Y2Sc3N5 in C2/m, monoclinic, +1.6% uniaxial strain along [100] by DFT (PBEsol) → average volume per atom 12.6 Å³/atom
Zr2SbAs3S12 in Pm, monoclinic by DFT (PBE) (remark: doubtful) → hole eff. mass (directional harmonic avg.) 1.029 m_0
LuGa2AlO6 in R3, rhombohedral, R3 order with 100% unlike pairs by SevenNet-l3i5 (machine-learned potential) → energy per atom referenced to the R3-ordered phase with 46% unlike pairs -9.430 meV/atom
Ge3Si3N8 in R-3m by GLLB-SC → hole eff. mass (directional harmonic avg.) 0.810 m_0